DFT (r2SCAN) gives In$_3$Se$_4$ [No. 215] a DOS within ~0.4 eV of E$_F$ of 0.342 states/eV per atom.
HSE12s predicts that neutral $\mathrm{V_{Zn}}$ in GaZn$_2$Y$_3$ [No. 123] (24-atom cell) has a DOS within ~0.4 eV of E$_F$ of 0.652 states/eV per atom.
DFT (r2SCAN) predicts that $\mathrm{Bi_{Ta}}$ in RuMoTaTi [No. 216] (1 in 8) has a DOS within ~0.4 eV of E$_F$ of 0.721 states/eV per atom.
rVV10 predicts that Sr substituting for Ca in CaCu4In [F-43m] (1 in 4) has a DOS within ~0.4 eV of E$_F$ of 0.423 states/eV per atom.
DFT (r2SCAN) gives Sn$_2$YLa [No. 6] a DOS within ~0.4 eV of E$_F$ of 0.625 states/eV per atom, a modulus of rigidity (Hill average) of 33.23 GPa, an isotropic Young's modulus in the Voigt–Reuss–Hill (VRH) scheme of 84.91 GPa, a ΔE$_{mix}$ vs. Cmcm LaSn and Cmcm YSn of 26.20 meV per atom, a Voigt-Reuss-Hill Poisson ratio ν$_{VRH}$ of 0.278 and an isotropic aggregate V$_P$ of 4.096 km/s.
DFT (r2SCAN) predicts that neutral $\mathrm{C_{i}}$ in NiRh$_4$ [No. 139] (25-atom cell) has a DOS within ~0.4 eV of E$_F$ of 1.315 states/eV per atom.
AM05 gives In$_4$Zn$_3$CaN$_4$ [No. 107] (remark: doubtful) a DOS within ~0.4 eV of E$_F$ of 0.415 states/eV per atom.
DFT-PBEsol gives neutral $\mathrm{V_{Ni}}$ in Ni$_4$ZrHf$_2$Si$_4$ [No. 12] (33-atom cell) a DOS within ~0.4 eV of E$_F$ of 0.400 states/eV per atom.
vdW-DF3-opt1 predicts that neutral $\mathrm{Y_{Tl}}$ in AuCu3-type Tl$_3$Y (32-atom cell) has a DOS within ~0.4 eV of E$_F$ of 0.541 states/eV per atom.
DFT (r2SCAN) gives Ga substituting for As in Sc4AsS4 [I4/m] (1 in 4) a DOS within ~0.4 eV of E$_F$ of 0.328 states/eV per atom.
DFT (r2SCAN) gives neutral $\mathrm{V_{Pt}}$ (next to 4 Mo and 8 W) in Pt$_2$Mo$_3$W$_3$ [No. 115] (32-atom cell) a DOS within ~0.4 eV of E$_F$ of 0.823 states/eV per atom.
hybrid DFT (HSE06) gives Sn substituting for Ti in corundum-type Ti2O3 [R-3c] (1 in 16) a DOS within ~0.4 eV of E$_F$ of 0.168 states/eV per atom.
hybrid DFT (HSE06) gives Al$_5$Cu$_7$Zr [No. 5] a DOS within ~0.4 eV of E$_F$ of 0.221 states/eV per atom.
r2SCAN+rVV10+SOC gives neutral $\mathrm{V_{Nb}}$ (next to 8 Nb) in Nb$_5$Ta$_2$Ti [No. 139] (32-atom cell) a DOS within ~0.4 eV of E$_F$ of 1.423 states/eV per atom.
DFT-PBEsol predicts that $\mathrm{Ge_{Si}}$ in Pd$_2$NpSi$_2$ [No. 139] (1 in 10) (remark: not the ground state) has a DOS within ~0.4 eV of E$_F$ of 1.657 states/eV per atom, a spin polarization near E$_F$ of 61.37 %, a net spin magnetic moment per cell of 18.63 μB and a maximum atom-resolved spin moment of 3.435 μB.
DFT-PBEsol predicts that Ag4AlGa3Te8 [Cm] has a DOS within ~0.4 eV of E$_F$ of 0.137 states/eV per atom and a ΔE$_{mix}$ vs. Pmn21 AgAlTe$_2$ and Pmn21 AgGaTe$_2$ of -0.053 meV per atom.